DFT results

r2SCAN meta-GGA run on HfMoCN (P31m), Cr substituting for Mo (6-fold site), 11.1% Cr finished: unit-cell edge length a = 5.275 Å, unit cell dimension c = 5.881 Å, average distance from the impurity site to the 6 nearest atoms = 2.086 Å, volume change per atom = -0.950 %